Calculated properties

[DD-RSH-CAM] tungstenite (WS₂) in P6₃/mmc, Se_S center: shortest Se–W separation, defect charge 0 = 2.51 angstrom, off-centre displacement of the Se atom at charge 0 = 0.16 angstrom